DFT results

## Bi2Au2KRb2Cs [Pm, #6]
MACE-MPA-0+D3(BJ) (machine-learned potential) results
compression modulus: 19 GPa

## GaHf5N4 [I4/m, #87], external pressure of 6 GPa
r2SCAN+SOC results
density of electronic states g(E) within roughly 0.2 eV on either side of the Fermi level: 0.286 states/eV per atom

## Nb3HfSe6 [R-3, #148]
LAK results
calculated bandgap: 0.85 eV

## WNbSiC3 [P3m1, #156]
r2SCAN results
cell parameter a: 3.185 Å
lattice parameter c: 8.471 Å
density: 7.604 g cm⁻³
average nearest-neighbour interatomic distance: 1.978 Å
d_min(Nb–first shell): 2.057 Å
longest Nb–X distance (X = first-shell neighbor): 2.093 Å

## KRb3Pt2H4 [P-4m2], -2.4% uniaxial strain along [100]
PBEsol results
static relative permittivity: 7.1

## CoAgSe2 [I-42d, #122]
r2SCAN results
atomic volume: 22.9 A^3/atom

## GaNaAs [C2/m, #12]
PBEsol results
atomic volume: 23.0 A^3/atom

## Sc3RuGa3Ge2 [P-62m]
SevenNet-0 (machine-learned potential) results
remark: without LO-TO splitting
maximum zone-center phonon frequency (no LO-TO splitting): 212 cm-1